| formula | space group | system | functional | remark | result |
|---|---|---|---|---|---|
| LaCuIn2(100) surface | Cmcm | 9.0 Å thick layer | DFT-PBEsol | - | electronic DOS in a window of about ±0.2 eV centered on the Fermi energy 0.712 states/eV per atom |
| BaSrGe3 | Cmcm | - | r²SCAN+D3(BJ)-ATM | - | electronic DOS in a window of about ±0.2 eV centered on the Fermi energy 0.500 states/eV per atom |
| LiO3 (lithium ozonide) | Imm2 | (010)-oriented surface, 12.4 Å thick layer | DFT-PBEsol | - | electronic DOS in a window of about ±0.2 eV centered on the Fermi energy 0.192 states/eV per atom |
| SrPd2Au4 | I4/mmm | - | HISS | - | electronic DOS in a window of about ±0.2 eV centered on the Fermi energy 0.225 states/eV per atom |
| CaMg5Cu2 | Immm | (100) surface, 10.2 Å film | DFT-PBEsol | doubtful | electronic DOS in a window of about ±0.2 eV centered on the Fermi energy 0.626 states/eV per atom |
| Mg2Ga(10-10) surface | P-62m | 14.0 Å thick layer | vdW-DF2 | - | electronic DOS in a window of about ±0.2 eV centered on the Fermi energy 0.389 states/eV per atom |
| Ti4Pd4Zn | I4/mmm | (001) surface, 5.7 Å film | DFT-PBEsol | - | electronic DOS in a window of about ±0.2 eV centered on the Fermi energy 1.251 states/eV per atom |
| ZrMoS2Te2 | Cm | - | DFT (LDA) | - | electronic DOS in a window of about ±0.2 eV centered on the Fermi energy 0.726 states/eV per atom |
| YMnGe | - | (001) film, about 14 Å thick (on the ordered crystal's own axes), with Mg for the outermost Y | DFT-HSE06 | - | electronic DOS in a window of about ±0.2 eV centered on the Fermi energy 0.286 states/eV per atom; DOS spin polarization near E_F -54.40 %; max. atomic spin moment m_s 3.929 μB |
| Ir2Sn3 | C2/c | - | BLYP | - | electronic DOS in a window of about ±0.2 eV centered on the Fermi energy 0.389 states/eV per atom |
| HfNb3CN2(010) surface | Imm2 | 11.1 Å thick layer | r²SCAN+rVV10 | - | electronic DOS in a window of about ±0.2 eV centered on the Fermi energy 0.433 states/eV per atom |
| Y3RhPd2InSn2(110) surface | Amm2 | 7.1 Å thick layer | DFT-r2SCAN | - | electronic DOS in a window of about ±0.2 eV centered on the Fermi energy 0.464 states/eV per atom |
| HfTaV2S8 | P2/m | 2D form, 1L | HLE17 | - | electronic DOS in a window of about ±0.2 eV centered on the Fermi energy 0.338 states/eV per atom; DOS spin polarization near E_F 93.38 %; max. atomic spin moment m_s 1.776 μB |
| PtAu3 | P4/mmm | - | DFT-r2SCAN | - | electronic DOS in a window of about ±0.2 eV centered on the Fermi energy 0.378 states/eV per atom; average Fermi velocity 8.671 10⁵ m/s |
| Mn2Fe(001) surface | C2/c | 3.9 Å thick layer | DFT-PBEsol | - | electronic DOS in a window of about ±0.2 eV centered on the Fermi energy 1.144 states/eV per atom |
| Sc3Pd2Al3Si(10-10) surface | P-62m | 6.1 Å thick layer | DFT-PBEsol | doubtful | electronic DOS in a window of about ±0.2 eV centered on the Fermi energy 0.800 states/eV per atom |